Simulation summary

When a two-dimensional crystal of S4 Sn1 Ti1 is calculated with revPBE, the ionization energy is 6.36 eV.